Computed values

* subsurface Cl interstitial in CoSi(100) (Co/Si termination), 1.3 Cl/nm², most stable site at a depth of 2.15–4.3 Å: r²SCAN+rVV10 on rescaled rev-vdW-DF2 geometries (remark: the same calculation in rev-vdW-DF2 missed its lab check on pure metals; the slab may have a lower magnetic state; metastable, as a structure with a displaced host atom lies over 1 eV lower) ΔE relative to on-surface Cl 10.50 eV